Calculated properties

Crystal	Theory	Remark	Migration barrier of the pair of substitutional Nb and a vacancy on Ir sites (along [1-10]) [eV]	Migration barrier of the pair of substitutional Nb and a vacancy on Ir sites (along [33-2]) [eV]
Nb diffusing along the Σ11 (113)[1-10] STGB of fcc Ir	RPBE	the same calculation in r2SCAN missed its lab check	1.38	2.36